| crystal | system | functional | remark | result |
|---|---|---|---|---|
| HCHO adsorbed on Si-terminated C54-TiSi2(111) | - | RPBE//rev-vdW-DF2 | the same calculation in rev-vdW-DF2 missed its lab check | ΔE<sub>ads</sub> (negative for stable adsorption) -0.81 eV; formation energy w.r.t. CH<sub>4</sub>(g) + H<sub>2</sub>O(g) + H<sub>2</sub>(g) 1.56 eV |
| hydroxylated (0001) surface of α-quartz SiO<sub>2</sub> with 9.7 geminal silanol groups nm⁻² | etch step (*O)2Si(OH)2 + HF(g) + H2O(g) → (*O)SiF(OH)2 + *OH + H2O(g) (HF breaking the Si-O back bond, with H2O as the proton's relay), 1.44 nm² slab cell | HSE06-D3(BJ)//r2SCAN+rVV10 | r2SCAN+rVV10 missed its lab check on barriers | activation barrier relative to the adsorbed state 1.57 eV; ΔE<sub>TS</sub> (relative to the separated reactants) 0.56 eV; backward barrier from the adsorbed product state 0.58 eV |
| a-InGaO (In:Ga = 1:1) | Ga atom (bonded to 4 O; 3.80 Å from the defect) at interstitial H (charge -1; as a hydroxyl; nearest metals In at 2.6 Å, In at 2.7 Å, Ga at 2.8 Å, In at 2.8 Å and In at 3.0 Å) | r2SCAN | not checked against measurements; a learned potential made the glass; the structure isn't a minimum in HSE06; metals trap two of the electrons, and in HSE06 such forms are almost never as stable as charge +1; includes a lasting rearrangement of the glass; without the cell's charged background, about 0.2 eV higher per unit of positive charge; with the core hole its sign may differ | initial-state Ga 1s core-level binding energy shift relative to the Ga average in the defect-free film -0.35 eV; initial-state chemical shift of the Ga 1s XPS binding energy from the same atom's defect-free value -0.12 eV |
| bare (110)-oriented molybdenum surface | Al atom (in AlCl; bonded to Cl, and to 4 Mo of the surface) of reacted AlCl3 (split into AlCl (on Mo) and 2 × Cl (on Mo)), surface coverage 0.89 nm⁻² | r2SCAN ΔSCF on r2SCAN+rVV10 geometries | its lab check passed, but had no case like this; its calibration, in a metal, may not carry over; other products may be lower | BE(Al 2p3/2) relative to the Fermi edge with single-line experimental calibration 72.49 eV |
| gas-phase reaction Ti(NHEt)(NMe2)3 → Ti(NH2)(NMe2)3 + C2H4 | - | transition-state theory on CCSD(T)//PBE0-D3(BJ) | not checked against measurements | base-10 logarithm of the high-pressure limiting rate constant (in s⁻¹) at 200 °C -17.2; base-10 logarithm of the high-pressure limiting rate constant (in s⁻¹) at 300 °C -11.9; base-10 logarithm of the high-pressure limiting rate constant (in s⁻¹) at 400 °C -8.2 |
| amorphous In-Ga-Zn oxide (In:Ga:Zn = 5:1:3) | Ga atom (neighbours O at 1.80, 1.81, 1.82 and 1.96 Å; nearest metal Ga at 3.02 Å; 2.63 Å from the defect) at interstitial H (charge +1; as a hydroxyl; nearest metals Zn at 2.4 Å, In at 2.6 Å, Ga at 2.6 Å, In at 2.8 Å and In at 3.1 Å) | LAK ΔSCF on r2SCAN geometries | not checked against measurements; a learned potential made the glass; without the cell's charged background, about 0.2 eV higher per unit of positive charge | core-electron binding energy shift ΔCEBE of Ga 2p from the Ga mean in the defect-free film 0.10 eV |
| H-passivated Si<sub>0.75</sub>Ge<sub>0.25</sub>(001)-2×1, except at the reaction site, pseudomorphic to Si with −1.0% in-plane strain | reaction Ge2H6(g) → GeH3* + GeH3* (dissociative adsorption) at the two atoms of one dimer (bare Ge and bare Ge), in-plane supercell area 2.36 nm² | rev-vdW-DF2//r2SCAN+rVV10 | r2SCAN+rVV10 missed its lab check on barriers; one random arrangement of the alloy; other bonds change too; the product isn't quite the equation's | reverse barrier 0.93 eV |
| SiC(11-20) (4H polytype, otherwise H-capped) | band of the rock of SiH3 bonded to C (mixed with the motion of the slab's own bonds; the higher in wavenumber of 2 such; one mode per cell) at the reacting site after the step SiH4(g) → SiH3* + H* (at two bonded surface atoms (bare Si and bare C)), 1.1 nm² per periodic cell | rev-vdW-DF2 | the product may have lower forms | wave number (harmonic) 633 cm-1 |
| hydroxyl-terminated wurtzite ZnO(0001) with bridging OH at a surface density of 5.6 nm⁻² | surface Zn atom (bonded to 4 O, and to O of the adsorbate; 1.1 Å below the adsorbate-free surface's top heavy atom) beside intact adsorbed MoO2Cl2, surface coverage 0.92 nm⁻² | PBEsol ΔSCF on r2SCAN+rVV10 geometries | its lab check passed, but had no case like this; the slab has an unscreened polarization field; partly dissociated, with a bond stretched by over 18%; the slab's own field lowers the top's lines by roughly 0.2 eV against the substrate's; a bond of the surface opens | Zn 2p3/2 relative binding energy (substrate line set to zero) 0.04 eV |
| HfO<sub>2</sub>(-111) (monoclinic, fluorinated surface, 18.3 F/nm²) | ligand transfer F* + HCl → Cl* + HF, which hands Cl to a top Hf atom (originally bonded to 5 F and 3 O), 1.31 nm² slab cell | HSE06-D3(BJ)//r2SCAN+rVV10 | r2SCAN+rVV10 missed its lab check on barriers; no saddle was found; the ligand ends on another atom; the starting site has a lower form; the surface is metastable, as it has a lower form | activation barrier relative to the adsorbed state 0.68 eV |
| N occupying the oxygen site in underdense a-InGaZnO<sub>4</sub> (ρ = 4.75 g cm⁻³) | on the site of the oxygen atom that had bonds of 1.83, 2.00 and 2.06 Å to Ga, Zn and In, E<sub>F</sub> at the bottom of the conduction band, with respect to ½N<sub>2</sub> and ½O<sub>2</sub> | HISS | a learned potential made the glass; not checked against measurements, and a related check on crystals missed; a single hole may be bound too weakly; one site in one model | E^f (q = 0) 4.45 eV |
| isolated Sr⁰–Au⁰ atom pair | most stable electronic state found | scalar-relativistic r2SCAN | - | HOMO level at 0.8 Å separation -2.96 eV; HOMO level at 0.9 Å separation -2.75 eV; HOMO level at 1 Å separation -2.69 eV; HOMO level at 1.1 Å separation -2.69 eV; HOMO level at 1.2 Å separation -2.67 eV; HOMO level at 1.3 Å separation -2.61 eV |